First-principles data

orthorhombic SrGd2O4 (001) on top of orthorhombic Na3AgO2 (112) by r²SCAN+rVV10 -> work of separation W_sep 0.999 J/m², shortest distance across the interface 2.27 Å, interfacial dipole 1.13 eV
orthorhombic Ge2ON2 (100) on top of orthorhombic Li2PdO2 (011) by r²SCAN+rVV10 -> work of separation W_sep 1.13 J/m², shortest distance across the interface 1.83 Å, interfacial dipole 4.36 eV
cubic CaSe (100) on top of cubic GeTe (100) by r²SCAN+rVV10 -> work of separation W_sep 0.669 J/m², shortest distance across the interface 3.03 Å, interfacial dipole -0.858 eV
cubic CuCl (110) on top of cubic LaAlO3 (110) by r²SCAN+rVV10 -> work of separation W_sep 0.962 J/m², shortest distance across the interface 1.85 Å, interfacial dipole 1.17 eV
monoclinic Cu2SnS3 (010) on top of cubic CaF2 (110) by r²SCAN+rVV10 -> work of separation W_sep 0.773 J/m², shortest distance across the interface 2.10 Å, interfacial dipole 2.02 eV
tetragonal Cr5B3 (101) on top of tetragonal AlGaAs2 (112) [zincblende (110)] by r²SCAN+rVV10 (remark: this method failed a lab check: work of separation) -> work of separation W_sep 2.58 J/m²
tetragonal K2PdCl4 (001) on top of rhombohedral IrF3 (10-11) by r²SCAN+rVV10 -> work of separation W_sep 0.879 J/m², shortest distance across the interface 2.24 Å, interfacial dipole -4.51 eV
rhombohedral HgIn (01-12) on top of cubic K2Te (111) by r²SCAN+rVV10 (remark: this method failed a lab check: work of separation) -> work of separation W_sep 0.405 J/m²